Computed values

La₃Co₂Al₃(100) surface in C2/m, monoclinic, NSP calculation
functional: DFT (r2SCAN)
specific surface energy: 0.79 J m⁻²

Pt₄SeS₃(102) surface in P4̄m2, tetragonal
functional: DFT (r2SCAN)
specific surface energy: 0.88 J m⁻²

wurtz-stannite Li₂CdSnS₄(120) surface
functional: DFT (r2SCAN)
specific surface energy: 0.32 J m⁻²

Rb₃InBi₂(010) surface in Ibam, orthorhombic
functional: r2SCAN+rVV10
specific surface energy: 0.19 J m⁻²